| formula | system | method | remark | result |
|---|---|---|---|---|
| gas-phase dissociative electron attachment e⁻ + Y(tBu)Cl2 → Y(tBu)Cl + Cl⁻ | - | B2GP-PLYP-D3(BJ)//ωB97X-D3(BJ) | not checked against measurements | 0 K thermochemical threshold energy 1.88 eV |
| CH3NC(CH3)NCH* + O* → CH3NC(CH3)NC* + OH* step on the (0001) surface of Ru | - | rev-vdW-DF2 | - | d(C–H) at the transition state for the bond being cleaved 1.44 Å; d(H–O) at the transition state for the incipient bond 1.27 Å; ν‡ (magnitude of the imaginary frequency, fixed slab) 1577 cm-1; net Bader charge on the adsorbate in the activated complex -1.28 e; zero-point energy contribution to the forward activation barrier -0.18 eV |
| a shorted capacitor of polar (Pca21) Hf0.5Zr0.5O2 (001) between W(110) electrodes | 8 cation planes thick, ordered alloy, bcc W strained to fit the film, abrupt single-domain model, polarization counted from cubic fluorite, with 1/2 O added and 1/2 H added for each outermost cation at its top interface, polarized away from the top interface | PBEsol on r2SCAN+rVV10 geometries | not checked against measurements | out-of-plane electric field in the film (negative when opposite to the polarization) 1.1 MV/cm |
| AcOH adsorbed on the bare MgO(100) surface | coverage 0.71 per nm², reacted: split into C2H3O2 (on Mg) and H (on O), 1 O-H bond opened | RPBE-D3//r2SCAN+rVV10 | other products may be lower | reactive chemisorption energy, gas-phase reference (negative = exothermic) -1.36 eV |
| Pca2_1 ZrO2:(Al,Ge) with 12.5% Al and 6.25% Ge on the cation sublattice and 3.12% charge-compensating V_O on the O sublattice | zero pressure, one Zr26Al4Ge2O62 SQS | r2SCAN+rVV10 | the polar phase is strongly distorted | direction-averaged clamped-strain static permittivity 25.7; ε11^S (static, a = long axis) 19.2; κ along b (static, fixed strain) 27.7; static dielectric constant along the polar c axis at fixed strain 30.1 |
| amorphous Ga2O3 | Ga atom (neighbours O at 1.88, 1.88, 1.89, 1.94 and 2.20 Å; nearest metal Ga at 3.05 Å; 3.13 Å from the defect) at interstitial H (charge +1; as a hydroxyl; nearest metals Ga at 2.3 Å, Ga at 2.4 Å, Ga at 2.5 Å, Ga at 2.7 Å and Ga at 3.1 Å) | LAK ΔSCF on r2SCAN geometries | not checked against measurements; a learned potential made the glass; without the cell's charged background, about 0.2 eV higher per unit of positive charge | Ga 2p core-level shift (CLS) from the mean Ga binding energy in the pristine film 0.10 eV |
| amorphous InGaZnO4 with a low mass density of 5.53 g cm⁻³ | In atom (bonded to 6 O at 2.11 to 2.62 Å), defect-free, melt-quenched sample 7 | LAK on r2SCAN geometries | such values missed their lab check, which had only other elements; a learned potential made the glass | ¹¹⁵In nuclear quadrupole coupling constant (C_Q) -83 MHz |
| hydroxylated monoclinic HfO2(-111), with 2.3 terminal OH and 2.3 bridging OH per nm² | reaction O-HfBr3* + H2O → O-HfBr2(OH)* + HBr (co-reactant's ligand exchange; following O-H* + HfBr4 → O-HfBr3* + HBr; the grafted Hf is bonded to two O and one OH of the surface), 1.31 nm² cell | ωB97M-V//r2SCAN+rVV10 | not checked against measurements | precursor-state adsorption energy before reaction (negative = bound) -1.68 eV |